First-principles data

Ti2B2N in R-3m by r²SCAN -> D_calc 4.88 g/cm^3, cohesive energy Ec 6.68 eV/atom, DOS at the Fermi level 0.335 per eV per atom
Ge3Br4Cl2 in P-1 by r2SCAN+rVV10 -> frequency of the lowest-lying optical mode 30 cm⁻¹, maximum zone-center phonon frequency with LO-TO splitting 278 cm⁻¹
PaSbO4 in Cm by r²SCAN -> formation enthalpy -2.74 eV/atom
Li3Ni5FeO9 in Imm2 by r2SCAN+U -> atomic volume 8.7 Å³/atom
NbPd2 in Immm by r²SCAN -> atomic volume 15.6 Å³/atom
CsGeF3 in R3m by r²SCAN -> me* 0.88 m_0
WNiB2 in Pmma by r²SCAN -> net magnetization 0.00 μB/atom
InTe2 in P-3m1 by r2SCAN+rVV10, from the optical spectrum -> plasma frequency ωp of the free electrons 5.69 eV
Sillén-type BaBiO2Br by DD-r2SCANH with spin-orbit coupling -> theoretical E_gap 4.90 eV
BaSeO3 in P21/m by r2SCAN+rVV10 -> theoretical E_gap 4.28 eV
La2NiMnO6 in I4/m by r2SCAN+U, averaged at 300 K -> avg. mh* 0.85 m_0
Pb3ZrO6 in R3 by r²SCAN -> net magnetization 0.00 μB/atom
CsClF4 in I4/mcm by HSE06 -> net magnetization 0.00 μB/atom
Rb7Au3W2O8 in Cm by r2SCAN+rVV10 -> net magnetization 0.00 μB/atom
AgPoI in P4/nmm by r2SCAN+rVV10 -> D_calc 6.71 g/cm^3, signed distance to the hull of all other phases (positive above) 111 meV/atom, cohesive energy Ec 2.43 eV/atom, DOS at the Fermi level 0.25 per eV per atom
AlRhV2O8 in Cm by r²SCAN -> formation enthalpy -2.31 eV/atom